DFT results

Within r2SCAN+rVV10, a top Al atom (originally bonded to 3 O and 3 F) carrying 2 C2H5 (the surface has 2 F fewer) on fluorinated α-Al2O3(0001), with 15.3 F per nm² (1.37 nm² cell) is found to have a Bader charge of the Al atom of 2.55 e, a total Bader charge of the ligands of -1.52 e, an outward displacement of the Al atom of 0.14 Å, a length of the Al atom's shortest bond to the surface of 1.82 Å and a number of the Al atom's remaining bonds to the surface of 4.
A top Al atom (originally bonded to 5 F) carrying 3 C2H5 (the surface has 3 F fewer) on non-crystalline AlF<sub>3</sub> (1.39 nm^2 surface supercell) was studied in r2SCAN+rVV10 (remark: a state may be metastable; one site of one small amorphous model), where its Bader charge of the Al atom equals 2.41 e, its total Bader charge of the ligands equals -2.23 e, its outward displacement of the Al atom equals 0.44 Å, its length of the Al atom's shortest bond to the surface equals 1.81 Å and its number of the Al atom's remaining bonds to the surface equals 1.